First-principles data

## BiW7Hf2 [P4/mmm]
r2SCAN results
volume: 18.3 Å³/atom

## tongbaite (Cr3C2)
r2SCAN results
density: 6.71 g/cm³
cohesive energy: 5.14 eV/atom
states at Fermi level: 0.47 per eV per atom
experimental value: density 6.7 g/cm³ (orthorhombic, X-ray density), cohesive energy 5.59 eV per atom (from measured formation heat and elemental cohesive energies)